r2SCAN meta-GGA predicts that cubic MoCr$_{3}$N in Pm-3m, No. 221 has a maximum spin moment within an atomic sphere of 1.47 μ_B. r2SCAN+rVV10 gives K3Y2USe6 in C2/m a spontaneous magnetization of 0.10 T. r2SCAN meta-GGA predicts that tetragonal HfRh$_{5}$P in P4/mmm, No. 123 has a resistivity–mean free path product along the worst axis of 12.7 ×10⁻¹⁶ Ω m². r2SCAN meta-GGA predicts that cubic PtIn$_{7}$GeO$_{8}$ in F-43m, No. 216 has an average QTAIM atomic volume of Pt of 26.6 Å^3, an average QTAIM atomic volume of In of 17.3 Å^3, an average QTAIM atomic volume of Ge of 7.9 Å^3 and an average QTAIM atomic volume of O of 13.9 Å^3. r2SCAN meta-GGA predicts that monoclinic SrPt$_{2}$In$_{2}$ in P2$_{1}$/m, No. 11 has an average QTAIM atomic volume of Sr of 19.5 Å^3, an average QTAIM atomic volume of Pt of 28.3 Å^3 and an average QTAIM atomic volume of In of 20.6 Å^3. r2SCAN meta-GGA predicts that tetragonal Pd$_{12}$PtSn$_{3}$ in P4/mmm, No. 123 has a real permittivity ε′ at 633 nm of -7.5 and an imaginary part of the relative permittivity at 633 nm of 24. r2SCAN+rVV10 gives monoclinic C$_{17}$H$_{10}$F$_{5}$FeNO in P2$_{1}$, No. 4 a theoretical E$_{g}$ of 1.92 eV. r2SCAN+rVV10 shifted to the HSE06 gap gives monoclinic TlSrBr$_{3}$ in P2$_{1}$/m, No. 11 a n (λ = 589 nm, E at 20° to c) of 1.93, a refractive index along the b axis at 589 nm of 1.95 and a refractive index n at 24° from [100] (λ = 589 nm) of 1.97. r2SCAN meta-GGA gives Ba3Ag3In in Cmcm a formation energy per atom of -0.34 eV per atom. r2SCAN meta-GGA gives cubic VMnFeSi in F-43m, No. 216 a position of the reflectivity dip of 480 nm and a reflectance at the dip of 61 %. r2SCAN+rVV10 shifted to the HSE06 gap predicts that monoclinic C$_{14}$H$_{10}$N$_{2}$O$_{5}$Zn in P2/c, No. 13 has a zero-frequency electronic refractive index of 1.88, an ε$_{∞}$ of 3.53, a n(589 nm) of 1.99, a birefringence Δn at long wavelengths of 0.576, a birefringence (λ = 589 nm) of 0.728 and a V$_{d}$ of 8.9. r2SCAN meta-GGA predicts that Sr2InSn4 in P21/m has a theoretical E$_{g}$ of 0.00 eV.